We ran the study of doping limits (r2SCAN+rVV10, against HSE06's band edges) on Bi1 In1 O3 (Pna2_1, orthorhombic) and found that its n-type doping limit below the conduction band minimum is 1.33 eV and its Fermi-level limit for hole doping, measured upward from the top of the valence band is 0.99 eV.